Computed values

formula  space group  case  theory  result
Ga2Al3N4P  I-4m2  As substituting for N (next to 4 Al), 1 in 20  LDA  calculated gap between filled and empty levels 0.000 eV
CuCd2GaTe4  I-42m  neutral Ga-on-Cu antisite, 32-atom cell  BEEF-vdW  calculated gap between filled and empty levels 0.000 eV
BaSb2B2O7  R32, rhombohedral  Ge-for-Sb substitution, substituted fraction x = 1/8  DD-r²SCANH  calculated gap between filled and empty levels 3.087 eV; net spin moment of the cell 1 μB; largest spin moment on one atom 0.124 μB
Ca2CdBi2  Cmc21, orthorhombic  Zn-for-Cd substitution, substituted fraction x = 1/6  vdW-DF  calculated gap between filled and empty levels 0.190 eV